Simulation summary

| Crystal | Space group | Method | Result |
|---|---|---|---|
| Hf1 O6 Pb2 Sn1 | Fm-3m | r2SCAN | crystallographic density Dx 9.713 g/cm3; average nearest-neighbor distance 2.215 Å; unit-cell parameter a 8.205 Å; Sn-site bond length averaged over the 6 nearest neighbours 2.041 Å |
| ZrVCu2Si4 | P4mm | PBEsol | crystallographic density Dx 5.756 g/cm3; average nearest-neighbor distance 2.477 Å; unit-cell parameter a 3.571 Å; c-axis lattice parameter 8.634 Å; average distance from the Si site to its first coordination shell 2.608 Å |